DFT results

compound & symmetry & method & ΔEf [eV per atom] \\
\hline
GeSbS3 & R3m, rhombohedral & r2SCAN+rVV10 & -0.25 \\